Computed values

reaction CH₂C(O)O* + O* → CHC(O)O* + OH* on the Rh(100) surface by harmonic transition-state theory on RPBE//rev-vdW-DF2 → log10(k_f/s⁻¹) at 200 °C, per site at unit coverages 0.0, log10(k_f/s⁻¹) at 300 °C, per site at unit coverages 2.2, log10(k_f/s⁻¹) at 400 °C, per site at unit coverages 3.7, base-10 logarithm of the per-site reverse rate constant in s⁻¹ at 300 °C and unit coverages 0.9
reaction Ir(C2H4)2(Cp)* + O* → Ir(C2H4)2* + cyclo[CH(O)CHCHCHCH]* on Ir(211) by harmonic transition-state theory on optB88-vdW//rev-vdW-DF2 (remark: the same calculation in rev-vdW-DF2 missed its lab check on barriers; an adsorbate's ring lies on the surface, and has nearly left its metal; the barrier may be far too high, as the path may not begin at the reactant's lowest pose; only an estimate, as no saddle converged) → log10(k_f/s⁻¹) at 200 °C, per site at unit coverages -10.3, log10(k_f/s⁻¹) at 300 °C, per site at unit coverages -6.0, log10(k_f/s⁻¹) at 400 °C, per site at unit coverages -3.0
reaction Ru(PhEt)(chd)* + O* → Ru(chd)* + cyclo[C(CH2CH3)CH(O)CHCHCHCH]* on Ru(10-15) precovered with 5.9 O per nm², 1.69 nm² cell, PhEt: ethylbenzene, chd: 1,3-cyclohexadiene by harmonic transition-state theory on optB88-vdW//rev-vdW-DF2 (remark: the same calculation in rev-vdW-DF2 missed its lab check on clean surfaces' barriers; a bond is so stretched that an adsorbate may be little more than its pieces; the layer rearranges into a higher form than its reference, and a lower one may exist; the search may have missed a lower arrangement of the layer; the barrier may be too low, as DFT didn't follow the whole path; only an estimate, as no saddle converged; may be too fast, as any rise to the separated fragments isn't counted) → log10(k_f/s⁻¹) at 200 °C, per site at unit coverages -0.7, log10(k_f/s⁻¹) at 300 °C, per site at unit coverages 1.8, log10(k_f/s⁻¹) at 400 °C, per site at unit coverages 3.6